{"compound": "gas-phase dissociative ionization e⁻ + As(iPr)Cl2 → AsCl2 + iPr⁺ + 2 e⁻", "method": "B2GP-PLYP-D3(BJ)//ωB97X-D3(BJ)", "remark": "not checked against measurements", "thermochemical onset at 0 K [eV]": 9.83}